DFT results

Cd-doped 4H-SiC (P6₃mc, 1.56% of C sites substituted, 7.6×10²⁰ cm⁻³), ordered array of neutral impurities on hexagonal (h) sites, 4 nearest-neighbor Si, pure host's r2SCAN lattice, local symmetry 3m, spin-orbit coupling neglected by LAK on r²SCAN geometries (remark: not checked against measurements) -> theoretical mean energy of the second-lowest minority-spin Cd p level in the gap (above the valence band edge) 2.74 eV, theoretical bottom of the second-lowest minority-spin Cd p level in the gap (above the valence band edge) 2.49 eV, theoretical top of the second-lowest minority-spin Cd p level in the gap (above the valence band edge) 2.95 eV, filling of the second-lowest minority-spin Cd p level in the gap 0.0 %, share on Cd of the second-lowest minority-spin Cd p level in the gap 29 %